DLPNO-CCSD(T)/CBS//B3LYP-D4 plus ωB97M-V/SMD solvation run on the aqueous cleavage of the Si-O bond of Si(OSiH3)(OH)2-OSiH3 (a cluster model of SiO2) by HF with H3O⁺, 3 further explicit waters, etchant at 1 mol/L, its parts already together, associative path (remark: this method missed its lab check) finished: relative Gibbs energy of the pre-reactive complex (25 °C, separated reactants as zero) = 35.5 kJ/mol, free energy of TS1 with respect to the isolated reactants at 25 °C (Si–F formation with 3 H transfers) = 78.1 kJ/mol, relative Gibbs energy of intermediate 1 (adduct, 25 °C, separated reactants = 0) = 20.7 kJ/mol, ΔG(separated reactants → TS2) at 25 °C (H transfer) = 59.4 kJ/mol, Gibbs free energy of the second intermediate (adduct) relative to the separated reactants at 25 °C = 50.6 kJ/mol, ΔG(separated reactants → H-transfer TS3) at 25 °C = 54.1 kJ/mol
harmonic transition-state theory on optB88-vdW//rev-vdW-DF2 run on *N(CH₃)₂ → *CH₃NCH₂ + *H over Ru(0001) (remark: the same calculation in rev-vdW-DF2 missed its lab check on barriers) finished: log10 k_f(200 °C) in s⁻¹ = 8.9, log10 k_f(300 °C) in s⁻¹ = 9.6, log10 k_f(400 °C) in s⁻¹ = 10.1, log10 of the site-normalized backward rate constant in s⁻¹ at unit coverages, 300 °C = 6.3
HSE06 on r²SCAN+rVV10 geometries run on hexagonal WSe₂ (2H, P63/mmc) with 12.5% Ta occupancy of the W site (2.0×10²¹ Ta atoms/cm³), bulk layered crystal, periodic array of neutral dopants, at the undoped r2SCAN+rVV10 lattice, no spin-orbit coupling (remark: not checked against measurements) finished: doping-induced shift of the lowest level of the split valence band edge (minority spin) = -0.863 eV, spectral weight of the lowest VBM-derived level (minority spin) = 8 %, change in energy with doping of the next-to-lowest level split from the top of the valence band, for minority spin = 0.349 eV, 2nd-lowest E_v sublevel spectral weight (minority spin) = 91 %
PW6B95-D3(BJ)//ωB97X-D3(BJ) run on gas-phase reaction NH3 + SiH(OSiH3)3 → H2 + Si(NH2)(OSiH3)3, second reactant: a molecular model of a hydride; surface modeled: silica (remark: not checked against measurements) finished: enthalpic barrier at 298 K from infinitely separated reactants along the singlet reaction path = 136.6 kJ/mol
DFT (PBEsol) run on MoSi₂ (space group I4/mmm), C11b structure, in tension along [110], other stresses relaxed (remark: past the first instability in r2SCAN) finished: true tensile stress at 27.5% strain = 40.4 GPa
HSE06+D3(BJ)//r²SCAN+rVV10 run on Ru_4 cluster on monolayer MoS₂, unreacted with the surface (remark: the same calculation in r2SCAN+rVV10 missed its lab check) finished: energy of the heaped or upright form less the flat-lying form = -0.80 eV
r2SCAN meta-GGA run on amorphous indium-zinc oxide (1:1 In:Zn), O atom (bonded to 3 In and 1 Zn; 3.12 Å from the defect) at an O vacancy (charge 0; the missing O was bonded to 2 In and 1 Zn; nearest metals In at 1.7 Å, Zn at 1.7 Å, In at 1.8 Å, Zn at 3.4 Å and Zn at 3.5 Å) (remark: not checked against measurements; a learned potential made the glass; with the core hole its sign may differ) finished: O 1s binding energy shift without final-state effects, relative to the O average in the defect-free film = 0.09 eV, O 1s binding energy shift in the initial-state approximation, relative to the same atom without the defect = -0.01 eV
r²SCAN+rVV10 run on 180° domain wall parallel to (112̄0) in Al₀.₇₅₀Y₀.₂₅₀N (wurtzite, P6_3mc), the armchair inversion boundary, one random arrangement of 240 sites finished: a_single-domain = 3.282 angstrom, c-axis lattice parameter (single domain) = 5.138 angstrom
r2SCAN meta-GGA run on low-density a-InGaZnO₄ model with ρ = 5.24 g·cm⁻³, O atom (neighbours Ga at 1.75 Å (which has 3 O), Zn at 1.98 Å (5 O), Zn at 2.01 Å (4 O); 3.06 Å from the defect) at an O vacancy (charge +2; the missing O was bonded to 2 Ga and 1 Zn; nearest metals Ga at 2.3 Å, Ga at 2.8 Å, Zn at 3.4 Å and In at 4.0 Å) (remark: such values missed their lab check; a learned potential made the glass) finished: electric quadrupole coupling constant C_Q of the O-17 nucleus = -5.49 MHz, quadrupolar asymmetry = 0.76
rev-vdW-DF2 run on hydroxylated monoclinic HfO2(-111), with 2.3 terminal OH and 2.3 bridging OH per nm², band of the O-H stretch of OH bonded to Hf (one mode per cell) at the reacting site before the step O-H* + SiMe3(NMe2) → O-SiMe3* + HNMe2, 1.3 nm² cell (remark: not checked against measurements) finished: I_IR per cell (E ⊥ surface) = 12 km/mol
DD-RSH-CAM run on zinc-blende CdS (space group F4̄3m), Hᵢ defect finished: d_NN(H–S) at q = +1 = 1.34 angstrom, d_NN(H–Cd) at q = -1 = 2.08 angstrom
r²SCAN+rVV10 run on anatase-type TiO₂ with Ti-site co-doping by 1 La and 1 Ta per 8 formula units, lowest arrangement found, stress-free, space group P1 (remark: not checked against measurements) finished: largest O displacement magnitude u_max from ideal positions = 0.78 angstrom
r²SCAN+rVV10 run on Yb-doped tetragonal (P42/nmc) HfO₂ with Yb on 18.8% of cation sites and compensating vacancies on 4.69% of O sites, stress-free, one quasi-random Hf26Yb6O61 cell (remark: not checked against measurements; the tetragonal cell is distorted, and is tetragonal only on average; nearer to cubic than to tetragonal) finished: minimum pseudocubic lattice parameter = 5.101 angstrom, intermediate pseudocubic lattice parameter = 5.104 angstrom, longest pseudocubic lattice constant = 5.105 angstrom
rev-vdW-DF2//r²SCAN+rVV10 run on anatase TiO₂(101) without adsorbates, reaction Ti* + Hhfac(g) → Ti(hfac)* + H* (on O) at a top Ti atom (originally bonded to 5 O), 1.55 nm² cell (remark: not checked against measurements) finished: reaction energy of the ligand's uptake = -1.14 eV
r²SCAN on HSE06 geometries run on diamond cubic Si (space group Fd-3m), interstitial Rh, charge 0, spin 1/2, about C2v symmetry, nucleus: Si with 4 Si at 2.36 to 2.39 Å and 1 Rh at 2.73 Å, 2.73 Å from the atom with the most spin, mean of 4 alike (remark: sensitive to the k-mesh) finished: atomic spin population (Voronoi partitioning) = 0.017 electrons
ωB97X-D3(BJ) run on gas-phase reaction Hf(CH3)2Cp2 + Si(OH)(CH3)(OSiH3)2 → Hf(OSi(CH3)(OSiH3)2)(CH3)Cp2 + CH4, second reactant: a molecular model of a silanol beside a methyl; surface modeled: a low-k organosilicate finished: distance between the Hf and C atoms of the reacting bond in the first reactant = 2.25 angstrom, Mayer bond order of the reacting Hf-C bond in the first reactant = 1.07, Hf partial charge in the first reactant (Hirshfeld scheme) = 0.53 e, second reactant's reacting H–O bond length = 0.96 angstrom, second-reactant Mayer bond order for the H–O bond that undergoes reaction = 0.93
HSE06 hybrid DFT run on Al₃N₄Y (space group Cm), As_Al defect, an ordered alloy, on the 2a site with 4 N neighbours at a mean 1.96 Å, with the pure elements as reservoirs (remark: not checked against measurements) finished: energy of defect formation with the Fermi level at the gap centre = 4.02 eV, thermodynamically stable charge state at E_F = E_VBM + E_g/2 = 2 e, defect formation energy of the +2 charge state for E_F at the valence band edge = 0.28 eV, defect formation energy of the 0 charge state for E_F at the valence band edge = 4.16 eV, defect formation energy of the -2 charge state for E_F at the valence band edge = 10.02 eV, defect formation energy of the -3 charge state for E_F at the valence band edge = 13.54 eV
PBE0-D3(BJ)/SMD//B3LYP-D4 run on the aqueous cleavage of the Si-O bond of Si(OH)2F-OH by HF, 3 further explicit waters, etchant at 1 mol/L, associative path (remark: this method missed its lab check) finished: relative Gibbs energy of the pre-reactive complex (25 °C, separated reactants as zero) = 9.1 kJ/mol, free energy of TS1 with respect to the isolated reactants at 25 °C (Si–F formation with 2 H transfers) = 39.8 kJ/mol, relative Gibbs energy of intermediate 1 (adduct, 25 °C, separated reactants = 0) = 24.2 kJ/mol, Gibbs free energy of the second intermediate (adduct) relative to the separated reactants at 25 °C = 16.2 kJ/mol, Gibbs energy ΔG of the Si–O bond-breaking transition state TS3 at 25 °C referenced to infinitely separated reactants = 25.6 kJ/mol, Gibbs free energy of the product complex relative to the separated reactants at 25 °C = -3.1 kJ/mol
CCSD(T)//ωB97X-D3(BJ) run on loss of one Pt atom from Pt(CO) to give CO in the gas phase (remark: not checked against measurements; includes a large, rough spin-orbit shift; a ground state's spin is unsure) finished: 0 K bond dissociation energy = 2.87 eV
harmonic transition-state theory on optB88-vdW//rev-vdW-DF2 run on the reaction BH3* → BH2* + H* on Mo(321) (remark: the same calculation in rev-vdW-DF2 missed its lab check on barriers) finished: log10 k_f(200 °C) in s⁻¹ = 13.0, log10 k_f(300 °C) in s⁻¹ = 13.0, log10 k_f(400 °C) in s⁻¹ = 13.1, log10 of the site-normalized backward rate constant in s⁻¹ at unit coverages, 300 °C = 7.0, log10 of the fraction of gas-phase collisions with the surface that lead to reaction at 300 °C = 0.0
LAK on r²SCAN geometries run on amorphous multicomponent oxide with In, Ga and Zn cations in a mole ratio of 2:2:1, O atom (bonded to 3 Ga; 3.85 Å from the defect) at interstitial H (charge -1; as a hydroxyl; nearest metals Ga at 2.3 Å, In at 2.5 Å, In at 2.7 Å, In at 2.9 Å and Zn at 3.2 Å) (remark: such values missed their lab check; a learned potential made the glass; metals trap two of the electrons, and in HSE06 such forms are almost never as stable as charge +1) finished: electric quadrupole coupling constant C_Q of the O-17 nucleus = 5.42 MHz
r²SCAN+rVV10 run on amorphous Al₂O₃ with 7.2 OH groups/nm², surface O atom (bonded to H and 2 Al; donating an H bond to O; 2.5 Å below the adsorbate-free surface's top heavy atom) beside intact adsorbed SiH2Cl2, coverage 0.90 per nm² (remark: one small patch, and a learned potential made the glass; the surface is metastable, as it has a lower form; a bond of the surface opens) finished: bond length d(O-H) = 1.02 angstrom, bond length d(O-Al) = 1.80 angstrom, H···A contact length of the donated hydrogen bond (A = O) = 1.61 angstrom
transition-state theory on HSE06-D3(BJ)//r²SCAN+rVV10 run on amorphous Ta2O5 with 4.7 OH per nm², reaction C4H12NOSi* + H2 → C4H13NOSi + H* at a full inhibitor layer of bis(dimethylamino)dimethylsilane (bound by SiMe2(NMe2)2 + H* → SiC4H12N* + C2H7N; 3.1 per nm²), 1.27 nm² cell, gas at 10 Pa (remark: r2SCAN+rVV10 missed its lab check on layers' densities and losses; an unconfirmed saddle; one patch of a glass that a learned potential made; the slab has a lower form; with estimated vibrations) finished: Arrhenius activation energy of the reaction from the adsorbed state at 250 °C = 1.58 eV, log10(k/s⁻¹) from the adsorbed state at 250 °C = -5.0, log10(k_rev/s⁻¹) at 250 °C = 11.8, log10 of the reactive sticking probability at 250 °C = -18.0
ωB97M-V//ωB97X-D3(BJ) run on gas-phase dissociation GeMe(OH)⁻ → GeMe⁻ + OH (remark: not checked against measurements) finished: ΔE_diss(0 K) = 3.90 eV